First-principles data

HISS run on wurtzite GaN (P63mc), Cd on Ga's site next to a vacancy of Ga, net spin 2 μB at charge -2 and 1 μB at charge -3 (remark: the pair isn't bound at some charges) finished: mass-weighted displacement ΔQ between the charge states (-2/-3) = 1.75 amu^½ Å, largest displacement of an atom between the charge states (-2/-3) = 0.11 Å
r2SCAN run on zinc-blende SiGe (F-43m, no. 216), Ga substituting for Si neighboring the Ge vacancy, chemically ordered alloy, total spin moment of 1 μ_B in the 0 charge state and 2 μ_B in the -1 charge state (remark: the same atoms are lower as another defect; the spin is unsure) finished: mass-weighted displacement ΔQ between the charge states (0/-1) = 2.81 amu^½ Å, largest displacement of an atom between the charge states (0/-1) = 0.18 Å
HSE06 run on interstitial H defect in the near-interface region of a HfO2/SiO2/Si0.75Ge0.25(001) stack with the Si0.75Ge0.25 strained to match Si, 0.6 Å into the Si0.75Ge0.25 from interface 1, the upper (001) face of Si0.75Ge0.25 against SiO2, bonded to 2 Si at charge +1, bonded to 1 Si at charge -1 (remark: one site in one model; a metastable level; its rebonding leaves an atom further out short of a bond; this method missed its lab check; includes rebonding) finished: mass-weighted displacement ΔQ between the charge states (0/-1) = 8.2 amu^½ Å
HSE06 run on an O vacancy near the interface of nitrided SiO2 on Si(001), 1.1 Å into the amorphous SiO2 from interface 1, at a site bonded to 2 Si (remark: one site in one model; one charge is only metastable; this method missed its lab check; includes rebonding) finished: mass-weighted displacement ΔQ between the charge states (+1/0) = 12.6 amu^½ Å
HSE06 run on Si on Hf's site near the interface of monoclinic HfO2(001) on amorphous SiO2, d = 3.9 Å from interface 1 into the monoclinic HfO2 layer, site with 7 O nearest neighbours (remark: one site in one model; a metastable level; includes a wider rearrangement of the stack; involves a charge at which the stack's own anions bond to each other; this method missed its lab check; includes rebonding) finished: mass-weighted displacement ΔQ between the charge states (+2/+1) = 13.3 amu^½ Å
HSE06 run on V_As defect in the vicinity of the interface between Al2O3 and the Ga-terminated (001) surface of GaAs, d = 4.7 Å from interface 1 on the GaAs side, upper GaAs (001) face with cation termination contacting Al2O3, 4×Ga coordination (remark: one site in one model; this method missed its lab check; includes rebonding) finished: mass-weighted displacement ΔQ between the charge states (+1/-1) = 17.3 amu^½ Å
HISS run on diamond cubic Si (Fd-3m), Ir on Si's site, net spin 0 μB at charge +1 and 1 μB at charge 0 finished: mass-weighted displacement ΔQ between the charge states (+1/0) = 2.19 amu^½ Å, largest displacement of an atom between the charge states (+1/0) = 0.12 Å
HISS run on germanium (Ge), N at a substitutional site neighboring interstitial O, total spin moment of 0 μB in the +1 charge state and 1 μB in the 0 charge state finished: mass-weighted displacement ΔQ between the charge states (+1/0) = 6.63 amu^½ Å, largest displacement of an atom between the charge states (+1/0) = 0.61 Å
HISS run on hexagonal germanium oxide, Hf substituting for Ge, total spin moment of 1 μB in the +1 charge state and 0 μB in the 0 charge state finished: mass-weighted displacement ΔQ between the charge states (+1/0) = 3.47 amu^½ Å, largest displacement of an atom between the charge states (+1/0) = 0.19 Å
HISS run on hexagonal La2O3 (P-3m1), Bi on La's site, net spin 0 μB at charge 0 and 1 μB at charge -1, in a metastable form at charge 0 (remark: one charge is never the lowest (negative U)) finished: mass-weighted displacement ΔQ between the charge states (0/-1) = 5.09 amu^½ Å, largest displacement of an atom between the charge states (0/-1) = 0.31 Å
HSE06 run on hafnium zirconate (HfZrO4) (Pc, no. 7), Si substituting for Hf, total spin moment of 1 μB in the -1 charge state and 0 μB in the -2 charge state finished: mass-weighted displacement ΔQ between the charge states (-1/-2) = 2.29 amu^½ Å, largest displacement of an atom between the charge states (-1/-2) = 0.17 Å
DD-r2SCAN run on 2H-tungsten(IV) sulfide (P63/mmc, no. 194), Ti substituting for W, total spin moment of 0 μB in the 0 charge state and 1 μB in the -1 charge state finished: mass-weighted displacement ΔQ between the charge states (0/-1) = 0.44 amu^½ Å, largest displacement of an atom between the charge states (0/-1) = 0.01 Å